Computed values

formula	case	method	remark	BE(Cu 2p3/2) relative to the Fermi edge with single-line experimental calibration [eV]	XPS chemical shift of Cu 2p3/2 from the substrate component [eV]
clean (111) surface of copper	surface Cu atom (bonded to 9 Cu, and to N of the adsorbate; 0.3 Å above the adsorbate-free surface's top heavy atom) beside intact adsorbed SiMe3(NMe2), surface coverage 1.14 nm⁻²	PBEsol ΔSCF on r²SCAN+rVV10 geometries	its lab check passed, but had no case like this	932.37	-0.44